Simulation summary

Formula & Case & Method & Remark & Result \\
\hline
H segregated at the Σ3 (111)[1-10] symmetric tilt grain boundary in fcc Cu & 1 solute atom per 0.66 nm² & RPBE & only its sign in r2SCAN was checked against measurements & effect of solute on work of separation, per solute atom, Rice-Wang (positive = cohesion-enhancing, negative = embrittling), ground-state solute site on either fracture surface -0.65 eV \\
Mg impurity at the Σ9 (221)[1-10] symmetric tilt grain boundary in body-centered cubic Mo & 1 solute atom per 0.89 nm² & RPBE & only its sign in r2SCAN was checked against measurements & effect of solute on work of separation, per solute atom, Rice-Wang (positive = cohesion-enhancing, negative = embrittling), ground-state solute site on either fracture surface -1.00 eV \\
interstitial C at the metastable form of the coincidence interface of Al-terminated θ-CuAl2(001) with Ta-terminated WC-type TaN(0001) & solute coverage 1 atom per 1.08 nm², 3:15 coincidence cell, 15° rotation, TaN strained 0.1% and -3.7% & RPBE & the same calculation in r2SCAN missed its lab check; an idealized interface, with no sites tried inside the TaN; the clean interface may be only metastable; the conductor would break within itself first; the fracture surfaces are metastable & Δ(2γ_int) per solute atom in the Rice-Wang model, solute on the TaN fracture surface (negative = embrittling) -1.07 eV \\
O at the Σ13 (31-40)[0001] symmetric tilt grain boundary in hcp Ru & one solute atom per 0.83 nm² & DFT (r2SCAN) & only its sign was checked against measurements; the host has moments that may be an artifact & effect of solute on work of separation, per solute atom, Rice-Wang (positive = cohesion-enhancing, negative = embrittling), ground-state solute site on either fracture surface -2.25 eV; change in work of separation per area, solute in the most favourable surface site on either side of the fracture -0.43 J m-2 \\
interstitial H at the Σ9 symmetric tilt grain boundary (221)[1-10] in RuAl (CsCl prototype) & 1 solute atom per 0.80 nm² & RPBE & not checked against measurements & Rice-Wang change in cleavage work per impurity atom (negative when embrittling), impurity left in place on cleavage -0.56 eV \\
F at the Σ11 (113)[1-10] symmetric tilt grain boundary in fcc Rh & one solute atom per 0.84 nm² & DFT (r2SCAN) & only its sign was checked against measurements & effect of solute on work of separation, per solute atom, Rice-Wang (positive = cohesion-enhancing, negative = embrittling), ground-state solute site on either fracture surface -3.44 eV; change in work of separation per area, solute in the most favourable surface site on either side of the fracture -0.66 J m-2 \\
interstitial C at the coincidence interface of Pnma NiSi(010) with Ta-terminated WC-type TaN(0001) & solute coverage 1 atom per 1.42 nm², 5:19 coincidence cell, 7.4° rotation, TaN strained 3.5% and -3% & DFT (r2SCAN) & this method missed its lab check; an idealized interface, with no sites tried inside the TaN; the host has moments that may be an artifact; the conductor would break within itself first & Δ(2γ_int) per solute atom in the Rice-Wang model, solute on the TaN fracture surface (negative = embrittling) -1.14 eV; change in interfacial work of separation ΔW_sep per area, solute on the TaN side after fracture -0.13 J m-2 \\
Ti at the coincidence interface of Ru(0001) with β-Si3N4(0001) & one solute atom per 1.58 nm², matched at 25:3 surface cells, rotated by 30°, Si3N4 strained by 2.6% and 2.6% & RPBE & the same calculation in r2SCAN missed its lab check; an idealized interface, with no sites tried inside the Si3N4; includes a transfer of charge that parted faces wouldn't have & Δ(2γ_int) per solute atom in the Rice-Wang model, solute on the Si3N4 fracture surface (negative = embrittling) 1.16 eV \\
interstitial C solute at the [001] Σ5 (310) symmetric tilt grain boundary in C1 CoSi2 & 1 solute atom per 0.89 nm² & RPBE & not checked against measurements; the host has moments that may be an artifact; the fracture surfaces are metastable & Rice-Wang change in cleavage work per impurity atom (negative when embrittling), impurity left in place on cleavage -0.53 eV \\
Ti substituting for Al at the Σ3 (111)[1-10] symmetric tilt grain boundary in CsCl-type NiAl & one solute atom per 0.57 nm² & RPBE & not checked against measurements & effect of solute on work of separation, per solute atom, Rice-Wang (positive = cohesion-enhancing, negative = embrittling), ground-state solute site on either fracture surface -0.06 eV \\
silver segregated at the Cu(111)∥C-terminated 3C-SiC(-1-1-1) coincidence interface & solute coverage 1 atom per 0.72 nm², 13:9 coincidence cell, 13.9° rotation, SiC strained -1.4% and -1.4% & DFT (r2SCAN) & this method missed its lab check; an idealized interface, with no sites tried inside the SiC; includes a transfer of charge that parted faces wouldn't have & Δ(2γ_int) per solute atom in the Rice-Wang model, solute on the SiC fracture surface (negative = embrittling) 0.04 eV; change in interfacial work of separation ΔW_sep per area, solute on the SiC side after fracture 0.01 J m-2 \\
P substituting for Ru at the coincidence interface of RuAl(110) with Ta-terminated WC-type TaN(0001) & one solute atom per 1.51 nm², matched at 6:10 surface cells, rotated by 24.7°, TaN strained by 1.6% and -0.5% & RPBE & the same calculation in r2SCAN missed its lab check; an idealized interface, with no sites tried inside the TaN; a lower, rearranged form isn't counted; the conductor would break within itself first & Δ(2γ_int) per solute atom in the Rice-Wang model, solute on the TaN fracture surface (negative = embrittling) -2.05 eV \\
N at the coincidence interface of Rh(111) with Si-terminated 3C-SiC(111) & one solute atom per 0.75 nm², matched at 4:3 surface cells, rotated by 30°, SiC strained by 0.7% and 0.7% & RPBE & the same calculation in r2SCAN missed its lab check; an idealized interface, with no sites tried inside the SiC; the conductor would break within itself first; includes a transfer of charge that parted faces wouldn't have & Δ(2γ_int) per solute atom in the Rice-Wang model, solute on the SiC fracture surface (negative = embrittling) -2.00 eV \\
N-segregated Mo(001)/TiN(001) coincidence interface & solute coverage 1 atom per 0.79 nm², 8:9 coincidence cell, 45° rotation, TiN strained -0.7% and -0.7% & DFT (PBEsol) & the same calculation in r2SCAN missed its lab check; an idealized interface, with no sites tried inside the TiN & Δ(2γ_int) per solute atom in the Rice-Wang model, solute on the Mo fracture surface (negative = embrittling) -1.01 eV \\
C at the coincidence interface of Ir(111) with O-terminated α-quartz SiO2(0001) & one solute atom per 0.83 nm², matched at 13:4 surface cells, rotated by 13.9°, SiO2 strained by -0.4% and -0.4% & RPBE & the same calculation in r2SCAN missed its lab check; an idealized interface, with no sites tried inside the SiO2; the partner has distorted; a lower, rearranged form isn't counted; the fracture surfaces are metastable; the bare oxygen-rich face may have a lower form & Δ(2γ_int) per solute atom in the Rice-Wang model, solute on the Ir fracture surface (negative = embrittling) 0.00 eV \\
B substituting for Si at the coincidence interface of C54 TiSi2(001) with Ta-terminated WC-type TaN(0001) & area per solute 1.38 nm², commensurate at 7:19 surface cells, twist angle of 4.2°, in-plane strains of -1.2% and -1.8% in TaN, lattice axes labelled a < b < c & RPBE & the same calculation in r2SCAN missed its lab check; an idealized interface, with no sites tried inside the TaN; the conductor would break within itself first & Δ(2γ_int) per solute atom in the Rice-Wang model, solute on the TiSi2 fracture surface (negative = embrittling) -0.60 eV \\
phosphorus at the coincidence-lattice interface of iridium (111) with the titanium-terminated (111) face of TiN & solute coverage 1 atom per 1.02 nm², 16:13 coincidence cell, 13.9° rotation, TiN strained 0.8% and 0.8% & DFT (PBEsol) & the same calculation in r2SCAN missed its lab check; an idealized interface, with no sites tried inside the TiN; the conductor would break within itself first & Δ(2γ_int) per solute atom in the Rice-Wang model, solute on the Ir fracture surface (negative = embrittling) -2.26 eV \\
interstitial O at the coincidence interface of NiAl(110) with bcc Ta(110) & area per solute 0.70 nm², surface cell ratio 2:3, relative rotation 0°, residual Ta strain 0.1% / 0.1% & DFT (r2SCAN) & this method missed its lab check; an idealized interface, with no sites tried inside the Ta; the conductor would break within itself first & Δ(2γ_int) per solute atom in the Rice-Wang model, solute on the Ta fracture surface (negative = embrittling) -0.92 eV; work of separation with solute minus that without, per area (solute on the Ta side of the fracture) -0.21 J m-2 \\
Sb substituting for Si at the Σ3 (111)[1-10] symmetric tilt grain boundary in fluorite NiSi2 & one solute atom per 0.88 nm² & DFT (PBEsol) & not checked against measurements & effect of solute on work of separation, per solute atom, Rice-Wang (positive = cohesion-enhancing, negative = embrittling), ground-state solute site on either fracture surface -0.50 eV \\
interstitial B at the Σ11 (113)[1-10] symmetric tilt grain boundary in L12 Al3Sc & 1 solute atom per 1.11 nm² & RPBE & not checked against measurements & Rice-Wang change in cleavage work per impurity atom (negative when embrittling), impurity left in place on cleavage 0.29 eV \\